First-principles data

crystal, space group, system, method, remark, strain perpendicular to the (001) plane [%]
K2NiO2, I4/mmm, -2.4% biaxial strain in the (001) plane, GGA-PBEsol, -, 1.236
NiCu, I41/amd, +1.5% biaxial strain in the (001) plane, GGA-PBE, doubtful, -1.969
BaSrW2O8, I-4, +2.25% biaxial strain in the (001) plane, GGA-PBEsol, -, -2.110
CuSn5O6, P4mm, +2.4% biaxial strain in the (001) plane, rev-vdW-DF2, -, -2.308
orthorhombic Hf₂ZrC₃, #63, ε_biax = -2.4% in the (001) plane, GGA-PBE, -, 0.998
tetragonal Cd₂ZnS₂Se, #119, ε_biax = +0.5% in the (001) plane, GGA-PBEsol, -, -0.690
tetragonal Ag₂ZnGeS₄, #82, ε_biax = -0.75% in the (001) plane, DFT-LDA, -, 1.116
tetragonal MgZnO₂, #115, ε_biax = +0.5% in the (001) plane, GGA-PBE, -, -0.763